DFT results

[r²SCAN+rVV10] Bi2SrS4 (R-3m) (remark: without LO-TO splitting): highest zone-center phonon frequency = 270 cm⁻¹
[rev-vdW-DF2] LiBrO3·H2O (P1): formation energy = -0.79 eV per atom
[DFT (r2SCAN)] PdY5Te4 (Cmcm): formation energy = -1.40 eV per atom
[r²SCAN+rVV10] NiNdSb (P63/mmc) (remark: 4f moments left out): net magnetic moment = 0.00 μB per atom
[r²SCAN+rVV10] rhombohedral BaTiO3 (R3m): change of the mean refractive index with pressure = 13.24 10⁻³ per GPa, largest stress-optic coefficient = 79.5 per TPa, largest acousto-optic figure of merit for longitudinal sound = 30.96 10⁻¹⁵ s³/kg, largest Brillouin figure n⁷p²/ρv = 1276 10⁻⁹ m² s/kg
[DFT-PBEsol] Ru2CaP2 (I4/mmm): resistivity at 300 K = 15.6 μΩ cm
[DFT (r2SCAN)] BaB2O3F2 (P31m): formation energy = -3.19 eV per atom
[r²SCAN+rVV10] BeN3Cl (P2/c): volume = 14.4 Å³ per atom
[DFT (r2SCAN)] LaLi2Sb (Fm-3m): calculated band gap = 0.00 eV
[hybrid DFT (HSE06)] InLi3Br6 (C2/m): calculated band gap = 3.89 eV
[r²SCAN+rVV10] SrO2 (Pnma): calculated band gap = 2.94 eV
[DFT-PBEsol] Pt2KTe2 (P63/mmc): resistivity at 300 K of a square wire 8 nm wide = 39.5 μΩ cm
[DFT (r2SCAN)] GaPtMg2 (P63/mmc): net magnetic moment = 0.00 μB per atom
[hybrid DFT (HSE06)] Rb2SiF6 (Fm-3m): calculated least direct gap = 9.59 eV
[r²SCAN+D4] NbTe4I (C2/m): volume = 34.6 Å³ per atom
[phonons alone in PBEsol, at 300 K] AgPd5P (P4/mmm): mean free path of electrons at 300 K = 13.8 nm